Calculated properties

1. wurtzite Zn0.67Mg0.33O with Na on 4.17% of the cation sites and compensating vacancies on 2.08% of the O sites, stress-free, one quasi-random Zn30Mg16Na2O47 cell, uniform polarization reversal through the layered hexagonal structure: PBEsol (remark: not checked against measurements) ferroelectric switching energy barrier 48.2 meV per formula unit, E_reversed − E_initial (dopants fixed in place) 4.8 meV per formula unit, spontaneous polarization P_s (half the switched charge along c) 77.4 μC cm⁻²
2. an antiparallel bilayer of SnS2 on HfS2 in AbC AcB stacking, sites lettered from the bottom, anions in capitals, strained to a common lattice: rev-vdW-DF2 with spin-orbit coupling (remark: not checked against measurements) VBM at Γ relative to the vacuum level above -6.506 eV, layer-resolved VBM weight (layer 1, numbered bottom to top) 99 %, layer-resolved VBM weight (layer 2, numbered bottom to top) 1 %, CBM energy at the M point referenced to the top-surface vacuum level -5.424 eV, contribution of layer 1 from the bottom to the conduction band minimum 2 %, contribution of layer 2 from the bottom to the conduction band minimum 98 %
3. OH/β-Ga2O3(010) (clean surface), associative (non-dissociative) adsorption at 0.73 nm⁻²: r2SCAN+rVV10 (remark: the gap nearly closes, so it's sensitive to the cell and method; the surface is metastable, as it has a lower form) net Bader charge of the adsorbate -0.62 e, vacuum level shift upon adsorption 0.06 eV, adsorbate magnetic moment, Hirshfeld spin analysis, magnitude 0.00 μB
4. a 4-layer stack of H-MoTe2 in AbA CaC AbA BcB stacking, sites lettered from the bottom, anions in capitals: HSE06 on r2SCAN+rVV10 geometries (remark: not checked against measurements) calculated band-gap energy 1.35 eV